Calculated properties

Ti2AlN (space group P63/mmc), Be migration by the vacancy mechanism, on Al's site, paired with a vacancy of Al by r²SCAN (remark: this method missed its lab check; diffusion in real samples may be far faster) => activation energy of diffusion with equilibrium vacancies (against bulk Al) 4.09 eV